Calculated properties

According to PBEsol+U, ilmenite-type NiMnO3 (R-3) (remark: without LO-TO splitting) has a highest zone-center phonon of 662 cm-1.